DFT results

formula & case & method & remark & log10 of the lowest-barrier hop's rate per second (charge +1, the proton moves to another O, at 100 °C) & log10 of the lowest-barrier hop's rate per second (charge +1, the proton moves to another O, at 250 °C) \\
\hline
low-density amorphous InGaZnO4 (mass density 5.53 g/cm³) containing an H_i defect & per-site values, averaged & HSE06 (relaxed in HSE06) + transition-state theory with r²SCAN prefactors & a learned potential made the glass; not checked against measurements & 4.4 & 6.8 \\